Simulation summary

At the r²SCAN level, the (3 2 1) facet of MnPd12Bi3 (Im-3m) shows a surface energy σ of 1.3 J/m^2.
According to r²SCAN, DyNi4P2 (P42/mnm) has a bulk elastic modulus of 185 GPa.